Simulation summary

Crystal & Symmetry & Case & Theory & Remark & Computed band gap E$_{g}$ [eV] \\
\hline
VLaSrO$_{4}$ & I4mm & - & HSE & doubtful & 0.87 \\
AgLaSbF & P4/nmm & under uniaxial strain of -3% in the [001] direction & PBEsol+D3(BJ) & - & 0.00 \\
Al$_{4}$Co$_{5}$Ge & P4/mmm & magnetic moments reversed on every other (100) plane & r²SCAN & - & 0.00 \\
Mg$_{3}$BeS$_{2}$Se$_{2}$ & R3m & -1.5% (10$\bar{1}$0) biaxial strain & TASK & - & 4.33 \\
Pb$_{2}$InPd$_{2}$RuMg$_{3}$ & Amm2 & - & r²SCAN & - & 0.00 \\
CrAs$_{2}$Se$_{6}$ & R3 & - & DFT-LDA & - & 0.00 \\
In5Ga3Se7S & P3m1 & +0.8% biaxial strain in the (0001) plane & rev-vdW-DF2 & - & 0.21 \\
FeIn2 & Fddd & - & PBEsol+DMFT & not the ground state & 0.00 \\